First-principles data

Formula	Case	Method	Remark	Result
an O vacancy near the interface of GeO2 on Ge(001)	1.9 Å into the amorphous GeO2 from interface 1, total charge 0, reaction: Ge-Ge + H2O → Ge-OH + H-Ge	hybrid DFT (HSE06)	one path at one site in one model; may include a change elsewhere in the stack; not checked against measurements	EIS relative to neutral site + H2O(g) -0.13 eV
O vacancy near the interface of HfO2/SiO2 on Si(001) (model 2)	0.5 Å into the amorphous SiO2 from interface 1, the upper (001) face of Si against SiO2, total charge 0, reaction: Si-Si + H2O → Si-OH + H-Si	HISS	one path at one site in one model; the bonds that change differ from those named; not checked against measurements	EIS relative to neutral site + H2O(g) -0.27 eV; relative energy of the transition state (zero: separated neutral site and H2O gas molecule) 2.46 eV; energy of the final state with respect to the neutral site plus free H2O -0.21 eV
an O vacancy near the interface of SiO2 on Ge(001)	0.5 Å into the amorphous SiO2 from interface 1, total charge 0, reaction: Si-Ge + H2O → Si-OH + H-Ge	hybrid DFT (HSE06)	one path at one site in one model; may include a change elsewhere in the stack; not checked against measurements	EIS relative to neutral site + H2O(g) -0.19 eV; energy of the final state with respect to the neutral site plus free H2O -0.48 eV